First-principles data

At the r²SCAN+rVV10 level, a free-standing (112) slab of tetragonal (P42/nmc) Hf₀.₅Zr₀.₅O₂ with 8 cation layers (indexed with a = 3.6 Å, b = 3.6 Å, c = 5.2 Å, alternating Hf/Zr layers, coverage of 3 HCl per 37 Å² surface cell on each side) (remark: not checked against measurements; it may have no barrier to the lower form; only metastable) shows a surface stress along the cell's 5.06 Å edge (positive if tensile) of -1.99 N/m, a surface stress perpendicular to the cell's 5.06 Å edge (positive if tensile) of -0.53 N/m and a magnitude of the shear surface stress along the cell's 5.06 Å edge of 0.01 N/m.
At the r²SCAN+rVV10 level, a free-standing (100) film of 6 cation layers cut from polar orthorhombic (Pca21) ZrO2 (polar axis c, with 2 × (O replaced by 2 F) on each face per 26 Å² cell) (remark: not checked against measurements) shows a surface stress along the cell's 5.06 Å edge (positive if tensile) of 0.42 N/m, a surface stress perpendicular to the cell's 5.06 Å edge (positive if tensile) of -0.45 N/m and a magnitude of the shear surface stress along the cell's 5.06 Å edge of 0.77 N/m.